First-principles data

| crystal | space group | case | method | remark | result | lab value |
|---|---|---|---|---|---|---|
| LuAg2 | I4/mmm | - | WC | doubtful: it includes the strain energy of another functional's geometry | energy of formation -0.40 eV per atom | - |
| delta-tungsten mononitride | P-6m2 | (0001) plane strained biaxially by +1.2% | PBE+SOC | - | density of states within about 0.2 eV of the Fermi level 0.559 states/eV per atom; mean Fermi velocity 6.219 10⁵ m/s | - |
| iron monoboride (FeB) | Pnma | - | GGA-PBEsol | - | energy of formation -0.46 eV per atom | formation enthalpy -71.2 kJ/mol, or -0.369 eV/atom (orthorhombic) |
| HfTiO4 | P21 | -0.75% biaxial strain in the (001) plane | GGA-PBEsol | - | lattice constant a 4.896 Å; lattice constant b 4.987 Å; lattice constant c 5.134 Å; density 7.793 g/cm³; mean distance to the nearest neighbour 1.977 Å; shortest distance from Hf to its first shell of neighbours 2.015 Å | unstrained HfTiO4 (Pbcn): density 7.21 g/cm³ |
| ScGa3N4 | Pm-3m | +0.5% biaxial strain in the (110) plane | SevenNet-l3i5 (machine-learned potential) | without LO-TO splitting | top optical phonon 543 cm⁻¹ | - |
| PtNiSi2 | Pmn2_1 | - | GGA-PBE | - | energy of formation -0.58 eV per atom | - |
| ZrSn3S8 | - | two-dimensional crystal, biaxial strain ε_∥ = +2.4% | GGA-PBE | - | electron affinity 6.11 eV | - |
| GeC5 | P3m1 | (0001) plane strained biaxially by +1.2% | GW (G₀W₀@PBE) | - | computed smallest direct gap 3.739 eV | - |
| ordered Ti0.5Zr0.5N | P-6m2 | - | PET-OMAD-S (machine-learned potential) | - | energy of formation -1.85 eV per atom | - |
| hexagonal argentous oxide | - | (0001) plane strained biaxially by +3% | LAK | - | density of states within about 0.2 eV of the Fermi level 0.543 states/eV per atom; mean Fermi velocity 3.260 10⁵ m/s; energy relative to the unstrained cell 4.032 meV/atom; mean in-plane stress, positive in tension 1.129 GPa | - |
| ferrous oxide (FeO) | P4_2/mmc | - | GGA-PBEsol | not the ground state | density 6.139 g/cm³; mean distance to the nearest neighbour 1.887 Å; lattice constant a 2.733 Å; lattice constant c 5.205 Å; mean distance from the Fe site to its 4 nearest neighbours 1.887 Å | FeO (cubic, Fm-3m): density 5700 kg/m³, or 5.7 g/cm³ (298 K) |
| ordered W0.75Mo0.25O3 | P4 | (100) plane strained biaxially by -2% | PET-OMat-S (machine-learned potential) | - | volume 13.7 Å³ per atom | - |
| ordered Ga0.5Al0.5P | P3m1 | - | GGA-PBE | - | hole mass (harmonic mean over directions) 0.312 m_e | - |
| AlB3N3P | Imm2 | 1.5 GPa | rev-vdW-DF2 | - | hole mass (harmonic mean over directions) 0.546 m_e | - |
| CsHgAs3O6 | R3 | - | r²SCAN | - | hole mass (harmonic mean over directions) 0.932 m_e | - |
| CuInClBr | Amm2 | - | rev-vdW-DF2 | - | computed smallest direct gap 0.330 eV | - |